DFT results

HSE06@PBE gives TaNbO5 (Pmn21) (+3% uniaxial strain along [001], other dimensions held) a computed band gap of 4.00 eV.
DFT-r2SCAN predicts that ilmenite-type MnGeO3 (R-3, #148) (-3.6% uniaxial strain along [0001]) has a magnetic moment of 0.00 μB/atom.
DFT-PBEsol gives cubic Cu-Ni compound Cu3Ni (Pm-3m, #221) a density of states within about 0.2 eV of the Fermi level of 0.520 states/eV per atom, a mean Fermi velocity of 4.912 10⁵ m/s and an elastic constant C44 of 98.39 GPa.
DFT-r2SCAN gives orthorhombic SnPbGe2 (tin lead germanide) (Pmn21, #31) (-3% biaxial strain in the (001) plane) a computed band gap of 0.00 eV.
DFT-PBEsol gives La3Ir8Ag (R3m) (+0.75% biaxial strain in the (0001) plane) a computed band gap of 0.00 eV.
DFT-PBEsol gives tetragonal ordered Ge2.5Si0.5N4 (I-4, #82) (+2.4% biaxial strain in the (001) plane) an electron effective mass of 0.25 m_e.
MACE-MPA-0 (machine-learned potential) predicts that orthorhombic ordered Ga0.25Al0.75As (Pmm2, #25) (remark: doubtful: it relaxed to a cell whose proportions differ from the given one's by over 8%) has a volume of 22.4 Å³/atom.
r2SCAN+rVV10 gives tetragonal ordered Ge0.5Si0.5S2 (P-4m2, #115) an electron effective mass of 0.43 m_e.
SevenNet-l3i5 (machine-learned potential) predicts that tetragonal Sr2HfPbO6 (strontium hafnium lead oxide) (P4/mmm, #123) has a volume of 14.9 Å³/atom.
GW (G0W0 from PBE) predicts that orthorhombic ScTaO4 (scandium tantalum oxide) (Cmmm, #65) has a computed smallest direct gap of 4.053 eV.
DFT-PBE predicts that rock-salt ScAs (Fm-3m) (+1% biaxial strain in the (001) plane) has a density of states within about 0.2 eV of the Fermi level of 0.135 states/eV per atom, an energy relative to the unstrained cell of 2.539 meV/atom and a mean in-plane stress, positive in tension of 1.990 GPa.
DFT-PBE gives monoclinic Ga2B2N3P (Cm, #8) an electron effective mass of 0.32 m_e.